Crystal  Space group  Case  Theory  Remark  Result
C-type dysprosium sesquioxide  -  K interstitial defect  hybrid DFT (HSE06)  this charge state isn't settled  distance from the K atom to its nearest neighbour, O (charge -1) 2.38 Å
tetragonal germanium(IV) oxide  -  K atom occupying a Ge lattice site  DFT (r2SCAN)  this charge state isn't settled  distance from the K atom to its nearest neighbour, O (charge +2) 2.21 Å; displacement of the K atom from the lattice site (charge +2) 0.84 Å; distance from the K atom to its nearest neighbour, O (charge -2) 2.11 Å; displacement of the K atom from the lattice site (charge -2) 0.51 Å; distance from the K atom to its nearest neighbour, O (charge -3) 2.17 Å; displacement of the K atom from the lattice site (charge -3) 0.42 Å
tausonite (strontium titanium trioxide)  -  K interstitial defect  hybrid DFT (HSE06)  -  distance from the K atom to its nearest neighbour, O (charge +1) 2.29 Å
tetragonal dizinc stannate  No. 91  K atom occupying a Sn lattice site  DFT (r2SCAN)  this charge state isn't settled  distance from the K atom to its nearest neighbour, O (charge -2) 2.35 Å; displacement of the K atom from the lattice site (charge -2) 0.22 Å; distance from the K atom to its nearest neighbour, O (charge -3) 2.41 Å; displacement of the K atom from the lattice site (charge -3) 0.17 Å